Computed values

Ba$_2$RhCu (#194) was studied in r2SCAN+rVV10, where its resistivity–mean free path product along the worst axis equals 65.2 ×10⁻¹⁶ Ω m². Au$_2$ZrGa (#139) was studied in r²SCAN, where its nearest-neighbour Au–Ga distance equals 2.91 Å and its nearest-neighbour Au–Zr distance equals 2.91 Å. Within r²SCAN, La$_3$CuO$_2$Se$_3$ (#62) is found to have an electron DOS mass m$_{de}$ of 2.2 mₑ, an electron effective density of states (Nc) at 300 K of 8.4e+19 cm^-3, a ΔE to next CB of 0.00 eV, a m$_h$* of 0.61 mₑ, a DOS effective mass m*$_{DOS}$ (holes) of 0.93 mₑ and a N$_V$ (300 K) of 2.3e+19 cm^-3. Within r²SCAN, Ru6AlSi5 (Immm) is found to have a plasma frequency ω$_p$ of 5.82 eV, an RMS Fermi velocity of 10.4 ×10⁵ m/s, a product of resistivity and mean free path of 15.5 ×10⁻¹⁶ Ω m², a smallest principal plasma frequency of 5.69 eV, a maximum plasma frequency of 5.89 eV and a resistivity scaling figure of merit ρλ for the best axis of 15.2 ×10⁻¹⁶ Ω m².